Crystal	Case	Theory	Remark	Segregation energy from its most stable site in bulk Cu (negative if bound) (most stable site) [eV]
O at the Σ9 (221)[1-10] symmetric tilt grain boundary in fcc Cu	1.3 solute atoms per nm²	r2SCAN	this method missed its lab check	-0.91